First-principles data

Calculations on GeRuTi [P-62m] with PBEsol yield a C33 of 250.0 GPa, a C44 of 92.31 GPa, a ν_VRH of 0.319, a polycrystalline longitudinal sound velocity of 6.134 km s⁻¹, a polycrystalline shear wave velocity of 3.161 km s⁻¹ and a ΘD (elastic) of 430.3 K.
Calculations on CN5Nb6 [R32] with PBEsol yield a C33 of 811.1 GPa, a C44 of 210.9 GPa, a ν_VRH of 0.245, a polycrystalline longitudinal sound velocity of 8.528 km s⁻¹, a polycrystalline shear wave velocity of 4.958 km s⁻¹ and a ΘD (elastic) of 742.5 K.
With PBEsol, we obtain for GaY2 [I4/mcm] a C33 of 85.02 GPa, a C44 of 25.78 GPa, a direction-averaged Drude plasma frequency of 2.850 eV, an ωp (basal plane) of 2.486 eV, a free-carrier plasma energy in the c direction of 3.465 eV and a directionally averaged resistivity–mean free path product of 14.59 10⁻¹⁶ Ω m².
With HSE06, we obtain for NPtSr2Zn [P4/mmm] a C33 of 229.4 GPa, a C44 of 28.89 GPa, a ν_VRH of 0.294, a polycrystalline longitudinal sound velocity of 3.924 km s⁻¹, a polycrystalline shear wave velocity of 2.119 km s⁻¹ and a ΘD (elastic) of 248.6 K.